First-principles data

When a Zn atom (neighbours O at 1.92, 1.99, 2.01 and 2.01 Å; H at 1.76 Å; nearest metal Zn at 2.79 Å; 1.76 Å from the defect) at interstitial H (charge 0; as H on metal; nearest metals Zn at 1.7 Å, Zn at 1.8 Å, In at 2.4 Å, Zn at 2.5 Å and In at 3.2 Å) in InGaZnO4 in the amorphous phase is calculated with LAK on r2SCAN geometries (remark: a learned potential made the glass; the isotropic part lacks core polarization; this form is never the stable one in HSE06), the isotropic value of the ⁶⁷Zn hyperfine A tensor is -42.9 MHz, the zinc-67 principal hyperfine parameter A of smallest magnitude is -26.4 MHz, the ⁶⁷Zn HFC tensor principal value of intermediate magnitude is -45.9 MHz and the principal ⁶⁷Zn hyperfine coupling constant of largest magnitude is -56.5 MHz.